Calculated properties

monoclinic HfO2 (P21/c), In on Hf's site next to Lu on Hf's site by PBE0 (remark: the host may rearrange around In_Hf–Lu_Hf(0)) → (0/2-) level relative to the valence band maximum 1.65 eV
tetragonal SrWO4 (P4/nbm, No. 125), O_i defect by r2SCAN with HSE06 band edges (remark: further charges may be stable) → (2+/+) level relative to the valence band maximum 0.41 eV, (2+/+) level's depth below the conduction band minimum 4.93 eV, (+/0) level relative to the valence band maximum 1.28 eV, (+/0) level's depth below the conduction band minimum 4.06 eV, (0/2-) level relative to the valence band maximum 2.70 eV, (0/2-) level's depth below the conduction band minimum 2.64 eV